According to transition-state theory on r²SCAN+rVV10 (no better than guessing on published processes), the initial uptake of bis(cyclopentadienyl)cobalt after the inhibitor bis(dimethylamino)dimethylsilane (100 Pa; a full layer wherever it stays) on bare Co(0001) versus amorphous SiO2 with 4.1 OH per nm² (precursor at 10 Pa) (remark: this method missed its lab check on sticking probabilities; first steps on ideal surfaces, not a film's selectivity; one patch of a glass that a learned potential made; the slab has a lower form; this approach missed its lab check on selectivity; uptake on Co(0001) may be too high; uptake on SiO2 may be too high) has a decadic logarithm of the uptake rate ratio r(Co(0001))/r(SiO2) at 150 °C of 27.2, a decadic logarithm of the uptake rate ratio r(Co(0001))/r(SiO2) at 250 °C of 23.0 and a decadic logarithm of the uptake rate ratio r(Co(0001))/r(SiO2) at 350 °C of 20.1.